Simulation summary

We ran DFT-HSE06 on an interstitial Cu atom in α-aluminium oxide in #167 (charge +3, spin 1, about S6 symmetry, nucleus: Al with 6 O at 1.81 to 2.12 Å, 3.73 Å from the atom with the most spin, mean of 6 alike) (remark: the isotropic part lacks core polarization) and found that its a_iso(²⁷Al) is -0.26 MHz and its ²⁷Al dipolar hyperfine coupling b (A_∥ = a_iso + 2b) is 0.56 MHz. We ran DD-PBE0 on HSE06 geometries on C on N's site next to a vacancy of N in wurtzite AlN in P63mc (charge -1, spin 1/2, about Cs symmetry, nucleus: Al with 3 N at 1.90 to 1.95 Å, with the most spin, mean of 2 alike) (remark: the isotropic part lacks core polarization) and found that its a_iso(²⁷Al) is 165 MHz and its ²⁷Al dipolar hyperfine coupling b (A_∥ = a_iso + 2b) is 15.4 MHz.